Relaxed structures from a DFT study of the reaction Al(CH3)3* → Al(CH3)2* + CH3* on Al-terminated γ-TiAl(110) precovered with 17.5 F per nm²

They can include metastable forms and reference structures, such as a clean host or a free molecule. Learned potentials proposed many of the starting structures, and made any amorphous part.

A slab (Al48F24Ti36), relaxed in rev-vdW-DF2 with the first 48 atoms held:
108
Lattice="12.1905 0 0 -4.0635 11.2331 0 0 0 27.5" pbc="T T F"
Al 0 1.404 6
Al 4.064 1.404 6
Al 8.127 1.404 6
Al 0 4.212 6
Al 4.064 4.212 6
Al 8.127 4.212 6
Al 0 7.021 6
Al 4.064 7.021 6
Al 8.127 7.021 6
Al 0 9.829 6
Al 4.064 9.829 6
Al 8.127 9.829 6
Ti 2.032 0 7.404
Ti 6.095 0 7.404
Ti 10.159 0 7.404
Ti 2.032 2.808 7.404
Ti 6.095 2.808 7.404
Ti 10.159 2.808 7.404
Ti -2.032 5.617 7.404
Ti 2.032 5.617 7.404
Ti 6.095 5.617 7.404
Ti -2.032 8.425 7.404
Ti 2.032 8.425 7.404
Ti 6.095 8.425 7.404
Al 0 1.404 8.808
Al 4.064 1.404 8.808
Al 8.127 1.404 8.808
Al 0 4.212 8.808
Al 4.064 4.212 8.808
Al 8.127 4.212 8.808
Al 0 7.021 8.808
Al 4.064 7.021 8.808
Al 8.127 7.021 8.808
Al 0 9.829 8.808
Al 4.064 9.829 8.808
Al 8.127 9.829 8.808
Ti 2.032 0 10.212
Ti 6.095 0 10.212
Ti 10.159 0 10.212
Ti 2.032 2.808 10.212
Ti 6.095 2.808 10.212
Ti 10.159 2.808 10.212
Ti -2.032 5.617 10.212
Ti 2.032 5.617 10.212
Ti 6.095 5.617 10.212
Ti -2.032 8.425 10.212
Ti 2.032 8.425 10.212
Ti 6.095 8.425 10.212
Al 0.005 1.399 11.602
Al 4.059 1.367 11.638
Al 8.175 1.435 11.626
Al 0.004 4.25 11.637
Al 4.059 4.217 11.602
Al 8.079 4.183 11.626
Al 4.104 7.022 11.585
Al 8.092 7.004 11.608
Al 4.099 9.845 11.607
Al 8.087 9.828 11.585
Al -0.004 7.033 11.681
Al 0.003 9.816 11.682
Ti 2.033 2.807 12.841
Ti 6.179 0.009 12.917
Ti 10.079 5.609 12.917
Ti 2.131 5.652 12.923
Ti -2.183 8.444 12.942
Ti 2.184 8.404 12.943
Ti -2.131 11.2 12.923
Ti 6.097 8.425 13.04
Ti 5.882 2.844 13.075
Ti 10.372 2.772 13.075
Ti 6.087 5.622 13.057
Ti 6.101 11.229 13.058
F 6.873 1.316 14.434
F 9.381 4.299 14.431
Al -0.12 7.016 14.414
Al 0.121 9.833 14.414
F 2.203 1.426 14.524
F 1.859 4.191 14.523
F -1.959 7.013 14.589
F 2.614 7.01 14.578
F -2.613 9.839 14.578
F 1.958 9.839 14.589
Al 4.03 1.572 14.681
Al 0.033 4.047 14.681
Al 8.669 1.305 15.1
Al 7.584 4.311 15.097
Al 4.448 6.963 15.107
Al 7.744 9.885 15.107
Al 11.42 1.566 15.286
Al 4.834 4.051 15.286
Al 7.217 7.043 15.252
Al 4.974 9.809 15.254
F 0.007 5.643 15.634
F -0.001 8.425 15.614
F -0.008 11.208 15.631
F 8.128 2.809 15.93
F 0.168 0.182 15.995
F 3.895 5.434 15.996
F 8.23 8.344 16.008
F 3.962 8.505 16.006
F 3.866 2.707 16.137
F 0.197 2.91 16.138
F 8.169 5.728 16.094
F 4.021 11.122 16.1
F 5.868 6.993 16.434
F 6.324 9.857 16.436
F 10.082 1.474 16.454
F 6.172 4.143 16.453
